First-principles data

## monoclinic Hg3TeSe2 [Cc]
r2SCAN+rVV10 results
net magnetic moment μ: 0.0 μB/atom

## Ag3Zn2Al [P21/m]
r²SCAN results
net magnetic moment μ: 0.0 μB/atom

## orthorhombic Ti2V3CrB2C4 [Amm2]
r²SCAN results
net magnetic moment μ: 0.0 μB/atom

## monoclinic CsAlTaSi2N5 [Cm]
r²SCAN results
net magnetic moment μ: 0.0 μB/atom

## monoclinic ScInSnS3 [P21/m]
r2SCAN+rVV10 results
net magnetic moment μ: 0.0 μB/atom

## Ni4Co2O5(O2) [P-3m1]
r2SCAN+U results
net magnetic moment μ: 0.0 μB/atom

## cubic UZr3C4 [I4132]
r²SCAN results
remark: the magnetic order is undecided
net magnetic moment μ: 0.0 μB/atom

## orthorhombic YB3O6 [Ibam]
r²SCAN results
net magnetic moment μ: 0.0 μB/atom

## Pd3AlTaSe4 [P-43m]
r²SCAN results
net magnetic moment μ: 0.0 μB/atom

## In17Al15O48 [P-1]
r²SCAN results
net magnetic moment μ: 0.0 μB/atom

## CdAs2O6 [P321]
r2SCAN+rVV10 results
net magnetic moment μ: 0.0 μB/atom

## monoclinic TlRhO2(OH)2 [P21]
r2SCAN+rVV10 results
net magnetic moment μ: 0.0 μB/atom

## Mg4ZnO5 [C2/c]
r2SCAN+rVV10 results
net magnetic moment μ: 0.0 μB/atom

## 3C-Ag
r2SCAN+rVV10 results
net magnetic moment μ: 0.0 μB/atom

## orthorhombic W2C [Pnnm]
r²SCAN results
net magnetic moment μ: 0.0 μB/atom

## TlHoSe2 [R-3m]
HSE06+D3 results
remark: 4f moments left out
net magnetic moment μ: 0.0 μB/atom

## orthorhombic BeAl2GeO6 [Pnma]
r²SCAN results
net magnetic moment μ: 0.0 μB/atom

## dimorphite (As4S3) [Pnma]
r²SCAN results
net magnetic moment μ: 0.0 μB/atom

## monoclinic NaSc36As32Te8 [C2/m]
r2SCAN+rVV10 results
net magnetic moment μ: 0.0 μB/atom

## LiTiTa3N5 [C2/m]
r²SCAN results
remark: the magnetic order is undecided
net magnetic moment μ: 0.0 μB/atom

## monoclinic KHf6N8 [P2/m]
r²SCAN results
net magnetic moment μ: 0.0 μB/atom

## rhombohedral KHf3TiN5 [R3m]
r²SCAN results
net magnetic moment μ: 0.0 μB/atom

## triclinic CaH4P2O8 [P-1]
r²SCAN results
net magnetic moment μ: 0.0 μB/atom

## tetragonal K4Na14Ba9O18 [P4mm]
r2SCAN+rVV10 results
net magnetic moment μ: 0.0 μB/atom

## TcIn26P26Se [F-43m]
r2SCAN+rVV10 results
net magnetic moment μ: 0.0 μB/atom

## BaAl2Te4 [Fddd]
r2SCAN+rVV10 results
net magnetic moment μ: 0.0 μB/atom

## AlO(OH) [C2/m]
PBEsol results
net magnetic moment μ: 0.0 μB/atom

## orthorhombic YbCoGe2 [Cmcm]
r²SCAN results
net magnetic moment μ: 0.0 μB/atom

## orthorhombic LiCuZnAl2S5 [C2221]
HSE06 results
net magnetic moment μ: 0.0 μB/atom

## monoclinic Sb2O5 [P21/c]
HSE06 results
net magnetic moment μ: 0.0 μB/atom

## orthorhombic ordered Cs0.5K0.5Au [Pmmn]
r2SCAN+rVV10 results
net magnetic moment μ: 0.0 μB/atom

## monoclinic Li2B6O9F2 [Cc]
r²SCAN results
net magnetic moment μ: 0.0 μB/atom